formula; space group; case; theory; remark; result
α-cristobalite SiO2(101) with 4.9 single silanols per nm²; -; band of the antisymmetric deformation of CH3 bonded to Si (4 modes per cell) at the reacting site after the step O-H* + SiMe3Cl → O-SiMe2Cl* + CH4, 1.6 nm² cell; r²SCAN+rVV10; "such values missed their lab check in r2SCAN+rVV10; the product may have lower forms"; "intensity-weighted ⟨ν̃_harm⟩ 1439 1/cm; harmonic freq. (deuterated, H → D) 1039 1/cm"
β-Si3N4; -; Sn incorporated on the Si sublattice (SnSi), q = -1, S = 1/2, approximate Cs symmetry; HSE06; this charge is never the stable one; "net unpaired spin on all nitrogen atoms combined 0.54 electrons; net unpaired spin on all silicon atoms combined 0.05 electrons; net unpaired spin on all tin atoms combined 0.41 electrons"
the reaction SiH2CH3* → CH3* + SiH2* on Ru(0001); -; -; harmonic transition-state theory on r²SCAN+rVV10//rev-vdW-DF2; "the same calculation in rev-vdW-DF2 missed its lab check on barriers; a bond is so stretched that an adsorbate may be little more than its pieces; the barrier may be far too high, as the path may not begin at the reactant's lowest pose"; "log10 k_fwd (s⁻¹) at 200 °C 0.1; log10 k_fwd (s⁻¹) at 300 °C 2.2; log10 k_fwd (s⁻¹) at 400 °C 3.7"
model ruthenium native oxide, disordered RuO2 on Ru(0001), OH density 3.8 per nm²; -; "bis(ethylcyclopentadienyl)ruthenium adsorbed on a full inhibitor layer of (dimethylamino)trimethylsilane (bound by SiMe3(NMe2) + H* → SiC3H9* + C2H7N; 2.5 per nm²), less one molecule per cell,, lateral cell area 1.57 nm², under 10 Pa of gas"; transition-state theory on r²SCAN+rVV10; "not checked against measurements; one patch of a glass that a learned potential made; with estimated vibrations"; log10 θ_eq of the intact molecule at 250 °C, neglecting reactions -6.5
polar orthorhombic (Pca21) Hf0.5Zr0.5O2 with Be on 6.25% of the cation sites and compensating vacancies on 3.12% of the O sites; -; stress-free, one quasi-random Hf15Zr15Be2O62 cell; HSE06; -; "mean strain-clamped static permittivity, electronic plus ionic 22.9; ε_11^S (static, a = long axis) 19.4; low-frequency dielectric constant along [010], clamped cell 23.7; static dielectric tensor component ε_33 at fixed strain, with 3 along the polar axis c 25.7"
single interstitial Mo atom in a-GeSe2; -; net charge 0, mean of the cells; r²SCAN; "not checked against measurements; a learned potential made the glass; an electronic state is unsure; the guest binds to a flaw of the glass in some cells; a lower path may be missing; a saddle is unconfirmed"; E_m for migration 10 Å away from the lowest-energy site 3.38 eV
SiO2 on (001)-oriented Ge; -; model's 29 Si atoms bonded to four O in the amorphous SiO2 in a stack; PBEsol on HSE06 geometries; "atoms' shifts narrowly missed their lab check; one small model of the interface; the frozen core made Si's shifts 12% too large in test molecules"; "average Si 2p binding-energy shift in the initial-state approximation, referenced to the mean of the silicon atoms inside the amorphous SiO2 -0.07 eV; minimum initial-state ΔBE(Si 2p) vs. mean line in the a-SiO2 interior -0.38 eV; max initial-state ΔE_B(Si 2p) relative to the average E_B inside the amorphous SiO2 0.27 eV"
amorphous In-Ga oxide (In:Ga = 1:1); -; "In atom (neighbours O at 2.07, 2.10, 2.13, 2.19, 2.20 and 2.30 Å; nearest metal In at 3.17 Å; 2.67 Å from the defect) at interstitial H (charge 0; as H on metal; nearest metals Ga at 1.9 Å, Ga at 2.5 Å, In at 2.7 Å, Ga at 2.7 Å and In at 2.7 Å)"; r²SCAN; "a learned potential made the glass; this form is never the stable one in HSE06"; "atomic s spin population ρ_s in the PAW sphere -0.002 electrons; l = 1 projected spin population in the atom's PAW augmentation sphere -0.002 electrons; d contribution to the atomic spin moment inside the PAW sphere 0.001 electrons"
wurtzite Al0.75Sc0.25N with Mg on 4.17% of the cation sites and O on 4.17% of the anion sites; -; stress-free, one quasi-random Al34Sc12Mg2N46O2 cell, single domain; PBEsol; the same calculation in r2SCAN+rVV10 missed its lab check; "piezoelectric charge coefficient (d33) 20.9 pm/V; piezoelectric charge coefficient (d31) -7.7 pm/V; piezoelectric charge coefficient (d15) -3.1 pm/V; d33,f of a substrate-clamped film along the c axis 11.60 pm/V"
SiH3Cl(ads) → SiH3(ads) + Cl(ads) on the Mo(110) surface; -; -; harmonic transition-state theory on optB88-vdW//rev-vdW-DF2; "the same calculation in rev-vdW-DF2 missed its lab check on barriers; it probably has a faster way to split; the saddle is mainly another motion than the bond's breaking"; "log10 k_fwd (s⁻¹) at 200 °C 8.7; log10 k_fwd (s⁻¹) at 300 °C 9.3; log10 k_fwd (s⁻¹) at 400 °C 9.8; log10 of the site-normalized backward rate constant in s⁻¹ at unit coverages, 300 °C 0.7; log10 of the reactive uptake coefficient per gas-surface collision at T = 300 °C 0.0"
HfCp(NMe2)3 adsorbed on bare MgO(100); -; molecularly adsorbed at 0.71 per nm²; ωB97M-V//r²SCAN+rVV10; not checked against measurements; energy of adsorption, negative when adsorption is favorable -1.06 eV
otherwise H-covered Si(001) with a (2×1) reconstruction; -; "reaction PH2* + H* → PH* + H2(g) (elimination from an adsorbed fragment; the group's H leaves with the other site's H, and its P atom bonds to that site) at neighbouring atoms of two dimers in one row (Si-PH2 and Si-H), surface supercell of 2.36 nm²"; transition-state theory on rev-vdW-DF2//r²SCAN+rVV10; not checked against measurements; "log10 of the rate constant in s⁻¹ at 400 °C -1.7; log10 of the rate constant in s⁻¹ at 600 °C 2.2; log10 of the rate constant in s⁻¹ at 800 °C 4.7; log10 of the rate constant in s⁻¹ at 1000 °C 6.4"
Cu; Fm-3m, no. 225; decohesion at a (111) layer of zinc atoms substituting for copper, Zn areal density 4.52 nm⁻², i.e. 1 per 4 in-plane primitive cells, uncharged cell, interlayer spacing 2.06 Å at the cut; r²SCAN+rVV10 on r²SCAN geometries; not checked against measurements; relaxed work of separation W_sep (both surfaces combined) 3.51 J/m^2
bare W(110); -; "reaction HfCp(NMe2)3 → C11H22HfN3* + H* (by C-H scission; HfCp(NMe2)3 = (cyclopentadienyl)tris(dimethylamido)hafnium) at a full inhibitor layer of butanal (bound by butanal → C4H7O* + ½ H2; 4.0 per nm²), less one molecule per cell,, 1.48 nm² cell"; r²SCAN+rVV10; not checked against measurements; "ΔE_TS (vs. separated reactants) -0.51 eV; surface reaction barrier starting from the adsorbed state 0.54 eV; ΔE_TS, inhibited minus uninhibited surface, each at its best site 2.70 eV"
t-phase HfO2 (space group P42/nmc) with 12.5 cation% Sc and 12.5 cation% Nb; -; stress-free, Hf24Sc4Nb4O64 SQS supercell, one configuration; LDA; the same calculation in r2SCAN+rVV10 missed its lab check; total energy relative to the ferroelectric orthorhombic phase (Pca21) 56.8 meV per formula unit
amorphous HfO2 with 6.7 OH/nm²; -; "reaction O-H* + Hf(MeCp)2Me(OMe) → O-Hf(MeCp)2Me* + MeOH (Hf(MeCp)2Me(OMe) = methoxo(methyl)bis(methylcyclopentadienyl)hafnium) at a full inhibitor layer of trimethoxy(propyl)silane (bound by Si(nPr)(OMe)3 + H* → SiC5H13O2* + CH4O; 2.5 per nm²), less one molecule per cell,, supercell area of 1.19 nm²"; HSE06-D3(BJ)//r²SCAN+rVV10; "not checked against measurements; from a constrained structure, not a true saddle; one patch of a glass that a learned potential made; the products lie above the transition state"; "ΔE_TS (vs. separated reactants) 0.56 eV; ΔE_TS, inhibited minus uninhibited surface, each at its best site 1.40 eV"
wurtzite Ga0.75Sc0.25N with La on 12.5% of the cation sites; -; stress-free, one quasi-random Ga30Sc12La6N48 cell, single domain; r²SCAN+rVV10; not checked against measurements; "e33 1.91 C/m²; e31 -0.59 C/m²; e15 -0.39 C/m²; effective thin-film piezoelectric coefficient e31,f -1.61 C/m²"
the aqueous reaction Cl2 + GeH2(SiH3)2 → SiH3Cl + GeH2Cl(SiH3); -; undissociated molecules at 1 mol/L in pure water, no explicit solvent; ωB97M-V/SMD//B3LYP-D4; checked against only a few measurements; "change in Gibbs energy on reaction at 25 °C -328.9 kJ/mol; electronic reaction energy -329.3 kJ/mol"
Mo(HI)NI2* dissociation to MoNI2* + HI* on β-Mo2N(001) (Mo/N termination); -; -; RPBE//rev-vdW-DF2; "a lower path, on which other bonds change too, may exist; only an estimate, as no saddle converged"; E_a from the adsorbed reactant 0.56 eV
intermediate in the gas-phase formation of B(CH2CH3)(CH3)2 and Zn(C2H5)(CH3) from B(CH3)3 and Zn(C2H5)2 via ligand exchange; -; total spin 0, having both the existing and the new bonds; ωB97X-D3(BJ); -; "C-Zn Mayer bond order (extra bond between the reactants) 0.20; Hirshfeld partial charge summed over the first reactant's atoms -0.25 e"
gas-phase ion-pair formation e⁻ + In(tBu)3 → In(tBu)2⁻ + tBu⁺ + e⁻; -; -; B2GP-PLYP-D3(BJ)//ωB97X-D3(BJ); not checked against measurements; E_th (thermochemical, 0 K) 7.39 eV
the reaction CH3CH2CH3* → CH3CH2CH2* + H* on Si-terminated tetragonal WSi2(112); -; -; r²SCAN+rVV10//rev-vdW-DF2; the same calculation in rev-vdW-DF2 missed its lab check; "E_a from the adsorbed reactant 1.30 eV; saddle-point energy with respect to the gaseous reactant 0.98 eV"
bcc Mo(110) / about 7 Å of melt-quenched MoO2 / fcc Rh(111) junction; -; the lowest in energy of 3 small samples, listed from the bottom up, matched at 14:15 surface cells, strained by up to 1.7%, each crystal's close-packed rows turned from the last one's by 11°; LDA + Landauer transport; "the same calculation in r2SCAN missed its lab check on sharp joins of pure metals; a learned potential made the glass; its magnetic state is unsure"; "AR_↑ 10.5 fΩ m²; spin-down channel area-specific resistance 11.1 fΩ m²"
InGaZnO4 (amorphous, quench rate = 3 K/ps); -; "O atom (neighbours Ga at 1.86 Å (which has 4 O), Zn at 2.00 Å (5 O), Zn at 2.09 Å (4 O), In at 2.11 Å (5 O); 3.54 Å from the defect) at interstitial H (charge -1; as H on metal; nearest metals Zn at 1.8 Å, In at 1.9 Å, Zn at 2.5 Å, In at 3.4 Å and Zn at 3.5 Å)"; LAK ΔSCF on r²SCAN geometries; "not checked against measurements; a learned potential made the glass; usually not the lowest form at this charge; includes a lasting rearrangement of the glass; without the cell's charged background, about 0.2 eV higher per unit of positive charge"; E_B(O 1s) − ⟨E_B(O 1s, defect-free film)⟩ 0.75 eV
bare W(110) versus amorphous Si3N4 with surface densities of 4.3 nm⁻² NH2 and 4.3 nm⁻² NH; -; "initial uptake of HfCl4 after the inhibitor benzotriazole (100 Pa; a layer with a one-molecule gap in each cell wherever it stays), precursor pressure at the surface 10 Pa"; transition-state theory on rev-vdW-DF2//r²SCAN+rVV10 (no better than guessing on published processes); "this method missed its lab check on sticking probabilities; first steps on ideal surfaces, not a film's selectivity; one patch of a glass that a learned potential made; the limits are for a further step that takes 1 s or no time; the slab has a lower form; this approach missed its lab check on selectivity; uptake on Si3N4 is rough; uptake on W(110) may be too high"; "lower bound on log10 of the ratio of uptake rates, W(110) to Si3N4, at 150 °C 1.9; lower bound on log10 of the ratio of uptake rates, W(110) to Si3N4, at 250 °C 2.6; lower bound on log10 of the ratio of uptake rates, W(110) to Si3N4, at 350 °C 3.1; upper limit of log10 of the uptake rate on W(110) over that on Si3N4 at 150 °C 7.5; upper limit of log10 of the uptake rate on W(110) over that on Si3N4 at 250 °C 6.8; upper limit of log10 of the uptake rate on W(110) over that on Si3N4 at 350 °C 6.6"
gaseous Bi(OtBu)3; -; name: tris(tert-butoxo)bismuth; binary-encounter-Bethe (BEB) theory on Hartree-Fock orbitals with an ωB97M-V threshold; not checked against measurements; "70 eV total electron ionisation (EI) cross-section 39.2 Å²; 100 eV total electron ionisation (EI) cross-section 38.6 Å²; 200 eV total electron ionisation (EI) cross-section 31.1 Å²; 500 eV total electron ionisation (EI) cross-section 18.4 Å²; 1000 eV total electron ionisation (EI) cross-section 11.2 Å²"
gaseous Ru(CO)3(NH3); -; name: amminetricarbonylruthenium; B2GP-PLYP-D3(BJ)//ωB97X-D3(BJ); not checked against measurements; "vertical IP 7.86 eV; adiabatic ionization energy 7.14 eV; adiabatic electron affinity E_ea 0.77 eV; vertical electron detachment energy of the anion 1.36 eV"
the aqueous equilibrium [MoOF4(OH)]⁻ + HF ⇌ [MoOF5]⁻ + H2O; -; -; DLPNO-CCSD(T)/CBS//B3LYP-D4 plus ωB97M-V/SMD solvation with no outer waters; not checked against measurements, and ωB97M-V/SMD's mean absolute error on binding constants is 8.1 log units; log K_eq at 25 °C 1.9
wurtzite AlN with Y on 16.7% of the cation sites, with the dopants filling adjacent basal planes in turn; -; stress-free, Al40Y8N48 cell, uniform polarization reversal through the layered hexagonal structure; PBEsol; "the same calculation in r2SCAN+rVV10 missed its lab check; real films switch at far lower fields"; "E_c (intrinsic, max. path slope, forward) 25.7 MV/cm; intrinsic coercive field from the maximum slope of the switching path, backward 25.8 MV/cm"
Na + Mo system (two neutral atoms in free space); -; energetically lowest electronic state obtained; scalar-relativistic r²SCAN; -; "HOMO energy at 0.5 Å -4.50 eV; HOMO energy at 0.6 Å -4.09 eV; HOMO energy at 0.7 Å -3.86 eV; HOMO energy at 0.8 Å -3.61 eV; HOMO energy at 0.9 Å -3.22 eV; HOMO energy at 1 Å -3.50 eV"
breakup of surface-bound SiH3CH3 into an adsorbed SiH2CH3 fragment and one hydrogen adatom on the scandium/silicon-terminated (010) face of ScSi (c the shortest axis, b the longest); -; -; harmonic transition-state theory on RPBE//rev-vdW-DF2; -; "log10 k_fwd (s⁻¹) at 200 °C 11.1; log10 k_fwd (s⁻¹) at 300 °C 11.4; log10 k_fwd (s⁻¹) at 400 °C 11.6; log10 of the reactive uptake coefficient per gas-surface collision at T = 300 °C -0.6"
gallium-doped Hf0.5Zr0.5O2, antipolar orthorhombic phase (Pbca), 6.25% of cation sites doped, 1.56% of oxygen sites vacant as compensation; -; on a (001) polar-phase template at -2% epitaxial strain, in its own energetically favored orientation, one Hf15Zr15Ga2O63 quasirandom configuration; LDA; not checked against measurements; "pseudocubic lattice parameter, shortest axis 4.886 Å; intermediate pseudo-cubic cell parameter 5.082 Å; long-axis lattice parameter of the pseudocubic cell 5.183 Å"